Simulation summary

## GaAlAs2 (space group P3m1)
SCAN results
frequency of the lowest Γ-point optical mode (negative values denote imaginary frequencies): 72.41 cm^-1

## ZrSi (space group Cmmm), constrained to the TiSi lattice
MACE-MPA-0 (machine-learned potential) results
frequency of the lowest Γ-point optical mode (negative values denote imaginary frequencies): 176.2 cm^-1